Calculated properties

Q: What does MACE-MPA-0 (machine-learned potential) give for neutral As on the Ga site in ordered In0.5Ga0.5As (space group Pmc21) (supercell size: 32 atoms, reference: pure elements)?
A: The defect formation enthalpy ΔH_f is 1.50 eV.

Q: What does PBEsol+D3 give for a neutral In vacancy in ordered In0.25Ga0.75As (space group P3m1) (supercell size: 32 atoms, reference: pure elements) (remark: doubtful: it includes the strain energy of another functional's geometry)?
A: The defect formation enthalpy ΔH_f is 2.61 eV.

Q: What does DFT (LDA) give for a neutral Ge vacancy (site 1 of 2) in ordered Sn0.25Ge0.75O2 (space group P2/m) (supercell size: 48 atoms, reference: pure elements) (remark: doubtful: it includes the strain energy of another functional's geometry)?
A: The defect formation enthalpy ΔH_f is 12.89 eV.

Q: What does PET-OMat-S (machine-learned potential) give for the neutral Ga self-interstitial in HfCo2Ga (space group P63/mmc) (supercell size: 32 atoms, reference: pure elements)?
A: The defect formation enthalpy ΔH_f is -0.45 eV.

Task: estimate the DFT (PBEsol) result for neutral Fe on the Co site (site 2 of 3) in FeCo5Ni12 (space group Cmmm) (supercell size: 36 atoms, reference: pure elements).
Answer: defect formation enthalpy ΔH_f -0.22 eV

Task: estimate the DFT (LDA) result for the neutral S self-interstitial in Sc8C3NS3 (space group R-3m) (supercell size: 30 atoms, reference: pure elements) (remark: doubtful: it includes the strain energy of another functional's geometry).
Answer: defect formation enthalpy ΔH_f -4.65 eV

Task: estimate the vdW-DF-C09 result for neutral Ag on the Pd site (site 1 of 3) in Pd3AgSe6 (space group R3) (supercell size: 40 atoms, reference: pure elements) (remark: doubtful: it includes the strain energy of another functional's geometry).
Answer: defect formation enthalpy ΔH_f 1.04 eV

Q: What does hybrid DFT (HSE06) give for a neutral Na vacancy in Na2ThF6 (space group P-31m) (supercell size: 27 atoms, reference: pure elements) (remark: doubtful: it includes the strain energy of another functional's geometry)?
A: The defect formation enthalpy ΔH_f is 8.34 eV.